Compound  Symmetry  Case  Theory  Remark  Maximum zone-center phonon frequency (no LO-TO splitting) [1/cm]
ε-Fe  -  -0.75% biaxial strain in the (11-20) plane  r2SCAN  without LO-TO splitting  352
hexagonal Au₂Y₂Te  P6̄m2, hexagonal  -  PBEsol  without LO-TO splitting  174
tetragonal CoRuZrSc  P4mm, tetragonal  -2.4% biaxial strain in the (100) plane  PET-OMat-S (machine-learned potential)  without LO-TO splitting  317
Zr2BTe  P63/mmc  -  PET-MAD-S 1.6 (machine-learned potential)  without LO-TO splitting  520
orthorhombic VNO₂F₆  Cmmm, orthorhombic  -  HSE06+D3(BJ)  without LO-TO splitting  2525
Ir4PtAl5  P4/mmm  -  PET-MAD-S 1.6 (machine-learned potential)  doubtful: it relaxed to a cell whose proportions differ from the given one's by over 8%; without LO-TO splitting  421
Rb2NaLuF6  I4/m  -  SevenNet-l3i5 (machine-learned potential)  without LO-TO splitting  481
cubic CuNiMg₂  Fm3̄m, cubic  -  HSE06  without LO-TO splitting  295